Q: What does DFT (r2SCAN) give for TeS in P1, no. 1 (at 1.5 GPa) (remark: doubtful: it relaxed to a cell whose proportions differ from the given one's by over 8%)?
A: The atomic volume is 28 Å³ per atom.

Q: What does HISS give for SrCa3Ag4 in P3m1?
A: The mean density of states in a window of roughly ±0.2 eV centred on E<sub>F</sub> is 0.473 states/eV per atom.

Q: What does hybrid DFT (HSE06) give for Zr4In2AlGa in Cmmm (-1% biaxial strain in the (001) plane) (remark: doubtful: the average over energy may be far from the value at the Fermi level itself, and can even change the other way)?
A: The mean density of states in a window of roughly ±0.4 eV centred on E<sub>F</sub> is 0.506 states/eV per atom.

Q: What does PBEsol+DMFT give for CaIrPd in Imma, no. 74?
A: The maximum PM-phase persistent d-shell moment is 0.021 μ_B, the instantaneous d-shell moment (maximum over sites) is 0.627 μ_B and the ratio of the quasiparticle effective mass to the band mass is 1.011.

Q: What does MACE-MPA-0 (machine-learned potential) give for PuIn<sub>3</sub> in P4/mmm, no. 123 (remark: not the ground state)?
A: The atomic volume is 25 Å³ per atom.

Q: What does hybrid DFT (HSE06) give for BaAsP<sub>2</sub> in P-1, no. 2?
A: The ΔE<sub>f</sub> is -0.8 eV per atom.

Task: estimate the SevenNet-0 (machine-learned potential) result for InGa<sub>2</sub>NAsP in Pm, no. 6.
Answer: minimum optical phonon frequency ω<sub>min</sub> at the Γ point (imaginary modes negative) 53.87 cm⁻¹

Task: estimate the vdW-DF-cx result for SrCaPdNiAs4 in P1 (+1% uniaxial strain along [100]).
Answer: mean density of states in a window of roughly ±0.4 eV centred on E<sub>F</sub> 0.385 states/eV per atom

Q: What does hybrid DFT (HSE06) give for Cu<sub>2</sub>HgSnSeTe<sub>3</sub> in Ama2, no. 40?
A: The theoretical smallest direct gap is 0.260 eV.

Q: What does r2SCAN0 give for C<sub>6</sub>H<sub>8</sub>N<sub>2</sub>O<sub>2</sub> in P2<sub>1</sub>/c, no. 14 ((010) in-plane biaxial strain of +1%)?
A: The theoretical smallest direct gap is 4.239 eV.

Task: estimate the DFT-PBEsol result for MnTiF<sub>6</sub> in Fm-3m, no. 225 (remark: without LO-TO splitting).
Answer: highest Γ-point phonon frequency 620 cm⁻¹

Q: What does DFT (r2SCAN) give for Nb4CrFeB4 in P4/m?
A: The mean density of states in a window of roughly ±0.2 eV centred on E<sub>F</sub> is 0.321 states/eV per atom, the spin polarization P close to the Fermi level is 0.99 % and the max. atomic spin moment m<sub>s</sub> is 2.204 μ_B.

Q: What does SevenNet-l3i5 (machine-learned potential) give for ZrTi<sub>2</sub>Si<sub>3</sub> in I4/mmm, no. 139?
A: The ΔE<sub>f</sub> is -0.4 eV per atom.

Task: estimate the HSEsol result for In<sub>4</sub>Al<sub>2</sub>NAs<sub>5</sub> in P3m1, no. 156.
Answer: theoretical band gap 0.0 eV

Q: What does HSEsol give for Li<sub>2</sub>CaPH in Cmcm, no. 63 (lattice fixed to that of Li<sub>2</sub>SrPH)?
A: The theoretical smallest direct gap is 2.000 eV.

Task: estimate the DFT-PBEsol result for UCo<sub>4</sub>Al in F-43m, no. 216.
Answer: atomic volume 13 Å³ per atom